Relaxed structures from a DFT study of interstitial H near the interface of HfO2/SiO2 on Si(001)

They can include metastable forms and reference structures, such as a clean host or a free molecule. Learned potentials proposed many of the starting structures, and made any amorphous part.

A periodic cell (H9Hf66O260Si244, charge -1), relaxed in HSE06:
579
Lattice="10.8885 10.8885 0 -10.8885 10.8885 0 1.0762 -0.3654 37.9438" pbc="T T T"
O -2.564 8.102 0.239
O -8.025 13.613 0.178
O 2.862 13.613 0.165
O -2.563 18.989 0.214
Si -1.422 20.144 0.248
Si -1.42 9.253 0.28
Si -6.85 14.739 0.296
Si 4.044 14.732 0.287
Si 1.611 1.718 0.431
Si 2.02 7.051 0.373
Si -6.773 9.38 0.426
Si 4.117 9.392 0.432
Si 1.606 12.61 0.415
Si 2.01 17.936 0.37
Si -3.681 6.958 0.514
Si 7.509 12.655 0.541
Si -3.683 17.851 0.493
Si -1.709 3.557 0.607
Si -3.376 12.679 0.59
Si -1.704 14.456 0.623
Si 0.254 8.137 1.549
Si 0.25 19.034 1.537
Si -8.045 10.935 1.624
Si 2.837 10.941 1.624
Si 5.686 13.653 1.644
Si 3.032 5.459 1.722
Si 5.643 8.188 1.746
Si -2.399 10.898 1.722
Si 8.49 10.895 1.703
Si -5.209 13.669 1.667
Si 3.034 16.345 1.712
Si -2.567 5.368 1.804
Si -5.248 8.187 1.752
Si -2.573 16.27 1.801
Si 0.105 2.755 1.851
Si 0.11 13.643 1.852
Si -1.093 6.783 2.994
Si -9.355 9.529 2.99
Si 1.535 9.529 2.996
Si -3.85 9.566 3.048
Si 7.042 9.568 3.04
Si -6.609 12.264 2.979
Si 4.281 12.265 2.974
Si -1.095 17.682 2.988
Si -3.958 4.092 3.15
Si 1.56 4.155 3.062
Si -6.544 6.795 3.123
Si 4.347 6.8 3.125
Si 1.568 15.043 3.061
Si -1.103 1.286 3.182
Si -1.097 12.177 3.191
Si -3.958 14.996 3.159
Si -2.534 2.701 4.429
Si 0.219 5.483 4.437
Si -7.973 8.188 4.376
Si -2.477 8.158 4.362
Si 2.918 8.19 4.381
Si -5.252 10.913 4.38
Si 5.638 10.913 4.376
Si -7.958 13.626 4.368
Si -2.533 13.595 4.431
Si 2.937 13.627 4.37
Si 0.22 16.376 4.429
Si -2.476 19.052 4.361
Si -5.239 5.459 4.524
Si -10.626 10.834 4.482
Si 0.264 10.832 4.491
Si -5.24 16.356 4.532
Si -6.601 9.542 5.749
Si -1.152 4.087 5.763
Si 4.252 4.081 5.79
Si -3.827 6.83 5.791
Si 1.573 6.843 5.771
Si -1.148 9.493 5.785
Si 4.292 9.544 5.751
Si 6.987 12.25 5.771
Si -9.28 12.259 5.774
Si -3.902 12.251 5.77
Si 1.613 12.259 5.776
Si -1.15 14.981 5.76
Si 4.258 14.969 5.794
Si -3.826 17.726 5.793
Si 1.572 17.734 5.768
Si -1.145 20.387 5.782
Si 0.218 2.727 7.119
Si 2.914 5.472 7.124
Si -5.224 8.19 7.121
Si 5.668 8.193 7.125
Si -7.934 10.907 7.144
Si -2.522 10.884 7.099
Si 2.959 10.907 7.148
Si 8.373 10.888 7.1
Si -5.251 13.618 7.123
Si 0.219 13.618 7.116
Si 5.645 13.618 7.129
Si -2.491 16.339 7.149
Si 2.916 16.365 7.12
Si -2.491 5.447 7.152
Si 0.211 8.156 7.154
Si 0.212 19.05 7.151
Si -1.167 1.365 8.464
Si -3.883 4.084 8.486
Si 1.564 4.114 8.475
Si -6.59 6.814 8.477
Si -1.142 6.806 8.524
Si 4.299 6.812 8.474
Si -9.314 9.535 8.483
Si -3.861 9.547 8.485
Si 1.576 9.529 8.481
Si 7.037 9.55 8.483
Si -6.574 12.269 8.507
Si -1.17 12.253 8.455
Si 4.32 12.27 8.51
Si -3.891 14.974 8.475
Si 1.564 15.01 8.469
Si -1.14 17.701 8.517
Si -2.532 2.714 9.845
Si 2.956 2.785 9.822
Si 5.651 5.449 9.844
Si -5.234 5.452 9.846
Si -7.932 8.189 9.841
Si 2.957 8.183 9.841
Si 0.17 10.869 9.804
Si 5.707 10.916 9.848
Si 11.063 10.875 9.816
Si -2.545 13.599 9.828
Si 2.958 13.683 9.813
Si 0.216 5.442 9.87
Si -2.523 8.179 9.86
Si 8.375 8.183 9.86
Si -5.196 10.914 9.851
Si 0.214 16.339 9.862
Si 1.562 12.276 11.035
Si 1.566 1.385 11.063
Si -1.194 4.092 11.188
Si -3.898 6.822 11.207
Si 1.59 6.822 11.199
Si 6.993 6.823 11.194
Si -6.532 9.541 11.185
Si -1.184 9.542 11.239
Si 4.37 9.536 11.171
Si 9.711 9.544 11.248
Si -1.212 14.985 11.157
Si 4.319 15.002 11.25
Si 1.587 17.719 11.195
Si 4.318 4.108 11.252
Si -3.864 12.252 11.264
Si 7.033 12.252 11.27
Si 0.184 2.662 12.427
Si -7.919 10.979 12.394
Si 2.985 10.992 12.351
Si 0.158 13.55 12.378
Si 0.219 8.178 12.549
Si -2.547 16.362 12.547
Si -2.542 5.477 12.562
Si 2.971 5.519 12.588
Si -5.207 8.188 12.62
Si 5.694 8.184 12.611
Si -5.21 13.625 12.639
Si 5.681 13.628 12.634
Si 2.967 16.417 12.579
Si 0.224 19.069 12.562
Si -2.562 10.853 12.67
Si 8.337 10.856 12.68
Si 1.51 14.941 13.64
Si 1.54 4.055 13.703
Si -9.22 9.61 13.736
Si 1.683 9.621 13.671
Si -1.153 6.836 13.923
Si -6.608 12.215 13.916
Si -1.111 12.229 13.88
Si 4.277 12.216 13.898
Si 9.791 12.215 13.912
Si -1.161 17.716 13.907
Si -6.642 6.934 14.033
Si 4.27 6.918 14.023
Si -3.872 15.024 13.996
Si 7.017 15.018 13.999
Si -3.882 9.487 14.136
Si 7.009 9.486 14.131
Si 2.6 13.429 15.002
Si 0.046 16.074 15.026
Si 2.628 2.531 15.067
Si 0.044 5.192 15.055
Si 3.284 8.78 15.145
Si 0.564 11.087 15.076
Si 0.564 0.192 15.156
Si -2.164 2.972 15.167
Si -7.606 8.793 15.215
Si -5.785 10.415 15.214
Si 5.094 10.411 15.194
Si -2.166 13.867 15.161
Si -5.033 5.774 15.281
Si 5.868 5.768 15.309
Si -2.647 7.861 15.467
Si 8.248 7.859 15.454
O 1.564 1.406 15.572
O -1.054 4.093 15.636
O 1.557 12.293 15.552
O -1.043 14.977 15.624
O -3.825 6.772 15.728
O 7.07 6.776 15.752
H 0.845 16.692 16.105
H 0.817 5.814 16.15
O 3.001 14.326 16.296
O 3.045 3.313 16.423
O 0.276 10.209 16.43
O -2.734 13.112 16.489
O 8.174 13.087 16.493
O 2.476 8.635 16.59
H -5.501 10.841 16.613
H 5.361 10.83 16.599
O 0.339 21.168 16.567
O 5.158 5.374 16.715
O -8.374 8.695 16.689
O 5.129 16.299 16.687
O -1.963 19.018 16.93
O -2.017 8.108 16.972
Si 1.26 9.349 17.411
Si 1.312 20.293 17.55
Si 2.568 14.335 17.854
O 6.468 14.434 17.864
Si 2.57 3.405 17.97
O -0.888 5.941 17.998
Si -3.015 13.619 18.004
Si 7.86 13.617 17.992
O -4.436 14.393 17.95
O 1.065 14.94 18.043
O -0.836 16.854 17.96
O 1.056 4.027 18.055
Si 5.319 4.642 18.142
O 0.347 8.239 18.133
Si 5.316 15.539 18.09
Si -1.101 7.532 18.198
Si -1.086 18.438 18.184
O 0.352 19.176 18.212
O 2.636 12.811 18.344
O -1.666 14.423 18.436
O -1.672 3.5 18.462
O 1.907 10.299 18.529
O 2.616 1.943 18.623
O 3.816 4.233 18.623
Si -0.401 4.522 18.64
O 3.819 15.103 18.566
Si -0.392 15.435 18.622
O -8.896 10.298 18.71
O -3.305 12.38 18.966
O 7.47 12.411 18.961
O -4.952 5.575 19.259
O 5.951 5.578 19.298
Si 2.04 11.694 19.319
Si -8.844 11.674 19.584
O -1.857 18.662 19.613
O -1.772 7.839 19.666
O 0.569 12.251 19.765
O 0.513 1.224 19.924
O -4.141 10.094 19.968
O 6.618 10.134 19.993
O -0.18 4.75 20.205
O -0.197 15.648 20.196
Si -3.272 11.447 20.274
Si 7.474 11.487 20.277
O -1.673 11.162 20.51
O 9.053 11.179 20.531
O 2.972 11.5 20.605
Si -4.523 5.213 20.783
Si -4.519 16.1 20.828
O -7.989 11.532 20.933
Si -0.39 11.976 21.019
Si -0.542 1.038 21.108
O -3.077 4.583 21.073
O -3.084 15.414 21.069
Si -1.668 18.891 21.218
Si -1.665 8.049 21.277
Hf -4.892 8.84 21.277
Hf 5.992 8.795 21.291
O -5.654 15.108 21.446
O 5.263 15.062 21.397
O -4.543 6.69 21.465
O 6.386 6.682 21.522
O 4.116 8.265 21.54
O -3.77 12.11 21.64
O 6.957 12.196 21.628
O 3.256 16.686 21.648
O -0.493 19.845 21.581
O 3.207 5.84 21.691
Hf -1.184 4.47 21.825
O -0.604 9.07 21.798
Hf -1.203 15.393 21.815
O -0.872 2.441 21.914
O -6.734 8.267 21.89
O -0.8 13.318 21.901
O -3.062 8.561 22.031
O 7.888 8.558 22.033
O 2.788 14.092 21.992
O -1.528 6.618 22.075
O 1.574 7.837 22.14
Si 3.855 15.268 22.128
O -1.561 17.475 22.063
O 1.573 18.637 22.137
O 2.845 3.226 22.245
Si 3.863 4.467 22.232
O 0.498 11.283 22.206
Si 3.056 7.327 22.305
O 10.976 11.177 22.397
Si 3.023 18.105 22.365
O -5.489 10.299 22.542
Hf 2.9 12.013 22.497
O 5.646 10.07 22.762
Hf -7.72 11.994 22.866
O 0.375 4.803 23.124
O 0.357 15.724 23.144
Hf 0.708 20.15 23.134
Hf 0.782 9.352 23.152
Hf -3.337 6.656 23.292
O -8.287 9.997 23.334
O 2.731 10.091 23.294
Hf 7.567 6.732 23.359
Hf -4.348 11.778 23.523
Hf 6.558 11.763 23.519
O 4.625 12.506 23.456
O -5.966 12.888 23.554
O 1.568 1.847 23.736
O -4.455 5.03 23.795
O 1.589 12.839 23.756
O 3.845 15.409 23.801
O -4.45 15.999 23.772
O 3.811 4.743 23.87
O -2.048 4.92 23.888
O -2.061 15.799 23.933
Hf -0.46 1.56 24.02
O 3.404 7.424 23.983
O -5.029 7.616 24.016
Hf -0.439 12.549 23.964
O -2.496 12.939 23.985
O 8.429 12.873 24.04
O 3.344 18.068 24.025
Hf -6.431 9.197 24.093
Hf 1.86 3.863 24.193
O 5.917 7.692 24.168
Hf 1.822 14.812 24.193
Hf 4.445 9.387 24.358
Hf -0.452 6.13 24.595
O 0.571 18.737 24.64
O -2.16 7.504 24.693
O 0.582 7.971 24.68
O -0.166 10.722 24.693
Hf -0.489 16.95 24.735
O -4.682 10.146 24.845
O 10.605 10.611 24.788
O -2.132 18.357 24.829
Hf -3.42 14.552 24.948
Hf 5.04 5.998 25.006
Hf 7.476 14.576 24.997
Hf 5.009 16.808 24.986
O -7.175 11.337 25.127
O 6.186 10.335 25.209
O 6.373 12.898 25.192
O 0.142 3.097 25.301
O 1.386 5.59 25.324
O 0.086 14.005 25.282
O 3.701 11.127 25.414
O 1.366 16.414 25.443
O -4.331 12.557 25.553
Hf 4.407 13.067 25.617
O -5.311 14.948 25.832
O 2.733 3.04 25.906
O 2.657 14.002 25.909
Hf 2.101 7.386 26.013
O -7.213 8.777 25.966
Hf -6.291 13.12 26.03
O 5.55 15.03 26.019
Hf 2.132 18.225 26.018
O 3.737 8.75 26.202
O 6.763 6.127 26.299
O -4.17 6.362 26.256
O -2.225 9.808 26.407
O -1.07 6.065 26.476
O 3.698 6.115 26.548
O 3.733 16.964 26.517
O -1.057 16.835 26.617
Hf -2.556 7.663 26.705
O 8.528 9.752 26.747
Hf -4.048 10.641 26.699
Hf 8.312 7.491 26.842
Hf -0.297 10.448 26.776
Hf 10.458 10.425 26.822
O -2.876 14.516 26.847
O 1.456 0.772 26.906
O -2.927 3.763 26.91
Hf -7.877 10.445 26.882
O 1.231 19.999 26.884
O 1.365 9.153 27.005
O 1.555 11.669 27.008
O -0.888 12.348 27.018
O 9.922 12.352 27.049
Hf 6.649 10.399 27.139
Hf 0.985 2.708 27.166
Hf 3.147 10.436 27.241
Hf 0.98 13.59 27.189
O -6.079 11.459 27.4
O 4.713 12.194 27.406
O 6.571 8.439 27.59
O -4.295 8.84 27.587
Hf -4.337 5.074 27.835
Hf -4.387 15.595 27.81
O 1.452 6.695 27.929
O -0.935 8.039 27.945
O -5.802 13.961 27.995
O 1.912 17.782 28.068
O -0.927 18.753 28.083
O -0.474 3.924 28.17
O -3.518 11.885 28.213
O -0.489 14.759 28.233
O 2.324 3.791 28.332
O 7.21 12.015 28.276
O -2.757 6.218 28.447
Hf -1.997 13.33 28.36
Hf 8.879 13.419 28.359
O 2.29 14.658 28.376
Hf 3.16 5.674 28.51
Hf 3.395 16.399 28.525
O -2.854 16.887 28.525
Hf -0.785 5.914 28.565
O 4.918 14.835 28.551
O 4.893 9.994 28.699
O -5.662 6.511 28.814
Hf -0.923 16.69 28.773
O 5.211 5.96 28.851
O -8.098 9.665 28.853
O 10.614 10.312 28.9
O -0.375 10.381 28.868
H 3.483 7.601 29.009
Hf 0.696 8.577 29.045
Hf 0.83 19.374 28.978
Hf 5.615 13.092 29.099
Hf 5.507 7.968 29.249
O 2.357 9.938 29.213
Hf -5.206 12.518 29.261
O 0.939 1.884 29.376
Hf -5.08 8.382 29.417
O 0.938 12.772 29.422
O -3.616 14.262 29.392
O 7.321 14.43 29.391
O -5.465 10.456 29.793
O -7.154 12.344 29.896
O 3.908 12.377 29.945
O 0.093 6.952 30.127
O 0.205 17.798 30.14
Hf 2.396 2.96 30.205
O 9.269 12.759 30.238
Hf 2.386 13.833 30.246
O 7.15 8.144 30.297
O -1.636 12.756 30.285
O 2.864 5.103 30.389
O -3.499 8.173 30.44
O 2.924 15.997 30.412
Hf -7.36 10.321 30.539
Hf 3.649 10.399 30.52
Hf -0.02 11.385 30.61
Hf 10.884 11.389 30.575
O -1.32 4.579 30.801
O -1.351 15.517 30.781
O -6.495 8.46 30.907
O 0.969 20.241 30.882
O 4.609 8.685 30.989
O 0.58 9.359 30.98
O 5.868 13.474 31.236
O -5.038 13.363 31.251
Hf -2.976 14.122 31.38
Hf 7.946 14.172 31.39
O 1.958 0.832 31.624
O 1.998 11.753 31.576
O 1.106 3.635 31.693
O 1.075 14.594 31.667
Si 7.635 8.42 31.799
Si -0.266 4.434 31.99
O 9.136 7.926 32.02
Si -3.18 8.397 32.001
Si -0.306 15.377 31.992
O 3.547 3.4 32.059
O -3.789 4.959 32.12
O 3.501 14.257 32.112
O -3.813 15.812 32.087
Hf 0.236 18.75 32.105
O 2.428 7.231 32.219
Hf 0.201 7.809 32.181
O 7.427 9.988 32.172
O -1.769 7.759 32.329
O -3.343 9.964 32.326
O 9.863 10.977 32.257
O 2.387 18.101 32.285
O -0.968 11.131 32.376
Hf 2.544 5.192 32.458
Si -6.043 13.481 32.53
Si 4.854 13.495 32.513
Hf 2.509 16.085 32.468
O 0.397 5.761 32.622
O 7.817 12.611 32.603
O 0.327 16.706 32.639
O -7.664 9.841 32.729
O 3.168 9.848 32.675
O -3.103 12.621 32.663
O -4.416 7.621 32.821
O 6.543 7.606 32.776
O 4.747 5.981 32.928
Si 8.376 11.13 32.862
O -6.637 12.024 32.94
O 4.297 11.992 32.863
Hf -6.83 7.95 32.962
Hf 4.066 7.979 32.955
Si -2.459 11.181 32.961
Si -8.135 11.363 33.016
Si 2.766 11.381 32.981
O 4.733 16.833 32.969
O -1.066 3.553 33.125
Si -4.51 5.954 33.128
Si 6.399 5.96 33.087
O -1.087 14.465 33.113
O -5.457 14.205 33.871
O 5.451 14.187 33.863
O 0.246 19.588 33.913
O 0.287 8.687 33.963
O 1.923 0.778 34.333
O 1.945 11.698 34.296
O 2.477 5.231 34.426
O 2.435 16.096 34.435
O -3.711 5.847 34.548
O 8.193 10.922 34.487
O -3.704 16.716 34.515
O -2.649 10.965 34.577
Si -0.889 3.403 34.77
O 3.433 7.653 34.823
Si -0.891 14.318 34.763
O 3.422 18.514 34.833
O 0.636 2.873 35.145
O 0.633 13.77 35.125
O -1.284 4.863 35.334
O -1.612 7.423 35.307
O 8.822 13.328 35.27
O -2.076 13.385 35.3
O -1.262 15.785 35.321
O -1.641 18.332 35.255
O 3.489 2.53 35.37
Si 2.476 6.478 35.442
Si -0.126 8.113 35.396
O 3.501 13.417 35.353
Si -5.778 13.687 35.393
Si 5.124 13.671 35.384
Si 2.443 17.356 35.439
Si -0.15 19.015 35.351
Si 1.967 1.936 35.473
Si -2.411 6.033 35.509
Si 7.809 12.085 35.538
O 6.204 12.445 35.535
Si 1.971 12.84 35.453
Si -2.414 16.932 35.484
Si -3.079 12.138 35.59
O -4.686 12.474 35.556
O 0.938 17.885 35.73
O 0.966 6.981 35.763
O -0.083 9.201 36.634
O -5.459 14.69 36.643
O 5.448 14.672 36.633
O -0.103 20.097 36.599
O 1.89 1.226 36.929
O 2.908 5.907 36.907
O 1.89 12.126 36.908
O 2.859 16.791 36.911
O -3.035 5.98 37.01
O 8.153 11.623 37.045
O -3.038 16.88 36.985
O -2.748 11.674 37.093
H -0.141 3.639 37.236
H -5.05 9.587 37.16
H 5.838 9.599 37.165
H -0.149 14.518 37.239
O -6.784 7.887 37.904
O 4.103 7.902 37.912
